r²SCAN+U run on iron indium oxide (FeIn3O6) in P-6m2 finished: calculated minimum vertical gap between the valence and conduction bands = 2.06 eV
DD-r²SCANH with spin-orbit coupling run on tin bromide (SnBr2) in C2/m finished: smallest vertical gap relative to the band gap Eg, both from DD-r2SCANH = 0.27 eV
r2SCAN meta-GGA run on lutetium nickel silicide (Lu2Ni12Si5) in R-3m finished: V/N = 12 A^3/atom
r2SCAN meta-GGA run on beryllium aluminum oxide (Be3Al4O9) in Cm finished: V/N = 8 A^3/atom